DFT results

According to RPBE, AuCuSn₂ (P-6m2, hexagonal) (-1.6% equibiaxial strain in (0001)) has a near-Fermi-level density of states (DOS, window half-width ≈ 0.2 eV) of 0.357 states/eV per atom. At the revTPSS level, PtPd₂Co₃Si₃ (Amm2, orthorhombic) shows a near-Fermi-level density of states (DOS, window half-width ≈ 0.2 eV) of 0.790 states/eV per atom, an electron spin polarization in an energy window around E_F of -54.46 % and a highest spin moment of any atom of 0.779 μB. At the revPBE level, LuNi₅ (P6/mmm, hexagonal) (+1.2% equibiaxial strain in (11-20)) shows a near-Fermi-level density of states (DOS, window half-width ≈ 0.2 eV) of 1.011 states/eV per atom, an electron spin polarization in an energy window around E_F of -23.78 % and a highest spin moment of any atom of 0.354 μB. According to DFT (r2SCAN), TiNbN2 (P4/mmm) has a near-Fermi-level density of states (DOS, window half-width ≈ 0.2 eV) of 0.442 states/eV per atom and a mean magnitude of the group velocity on the Fermi surface of 8.084 10⁵ m/s. According to DFT (PBEsol), Pd₂GeSi (Pmc2₁, orthorhombic) (-1.5% equibiaxial strain in (001)) has a near-Fermi-level density of states (DOS, window half-width ≈ 0.2 eV) of 0.241 states/eV per atom, an energy relative to the unstrained structure of 4.826 meV/atom and a mean in-plane stress σ_∥ (positive = tensile) of -3.027 GPa. According to DFT (LDA), Nb₃MoO₆ (R3, rhombohedral) (+1% equibiaxial strain in (0001)) has a near-Fermi-level density of states (DOS, window half-width ≈ 0.2 eV) of 0.690 states/eV per atom. At the DFT (PBEsol) level, TiMo3N4 (P2/m) (-0.8% biaxial strain in the (100) plane) shows a near-Fermi-level density of states (DOS, window half-width ≈ 0.2 eV) of 0.412 states/eV per atom, an energy relative to the unstrained structure of 3.053 meV/atom and a mean in-plane stress σ_∥ (positive = tensile) of -6.242 GPa. According to SCAN, HfZrN₂ (P4/nmm, tetragonal) (+2% equibiaxial strain in (001)) has a near-Fermi-level density of states (DOS, window half-width ≈ 0.2 eV) of 0.307 states/eV per atom.